Calculated properties

compound, space group, functional, remark, formation enthalpy [eV atom⁻¹]
AgSn4, Ccce, r2SCAN, -, 0.15
Zn2GeO4, I-42m, HSE06, -, -1.65
NaPd2, Fd-3m, r2SCAN+SOC, -, -0.18
CsRbAuBr, F-43m, LDA, doubtful: it includes the strain energy of another functional's geometry, -1.02
CuPd2In3, P-3m1, r2SCAN, -, -0.36
Mg2CdTe2Se, Cmc21, r2SCAN, -, -0.99
In4Si3GeO14, P1, optB88-vdW, doubtful: it includes the strain energy of another functional's geometry, -2.30
NbWSSe3, P3m1, r2SCAN+D3(BJ), -, -0.86
InGeI2Br, Cm, PBEsol, -, -0.59
AgAl4Si, R-3m, SCAN, doubtful: it includes the strain energy of another functional's geometry, 0.00
Y3PdMg2, P4/mmm, mBEEF, -, -0.42
BaSiSe3, C2/m, LDA, -, -1.12